DFT results

## trigonal Hf2CoCuSn2 (P3m1)
r2SCAN results
shear modulus μ: 72 GPa
Young's modulus of elasticity: 182 GPa

## monoclinic Mg3(BO3)(OH)2F (Pm)
HSE06 results
calculated minimum vertical gap between the valence and conduction bands: 5.90 eV